Simulation summary

GGA-PBEsol predicts that Ta at the Σ3 (112)[1-10] symmetric tilt grain boundary in fcc Ir (1.38 solute atoms per nm²) (remark: the same calculation in r2SCAN missed its lab check; the solute's site lies off the boundary plane) has an energy change on moving the solute from its most stable bulk Ir site to the most stable segregation site (negative if bound) of 0.13 eV.
GGA-PBEsol predicts that S diffusion along the coincidence interface of Ir(111) with O-terminated α-quartz SiO2(0001) (matched at 13:4 surface cells, rotated by 13.9°, SiO2 strained by -0.4% and -0.4%) (remark: the same calculation in r2SCAN missed its lab check; an idealized interface) has an energy of the segregated solute minus that at its most stable site in bulk Ir of -2.86 eV.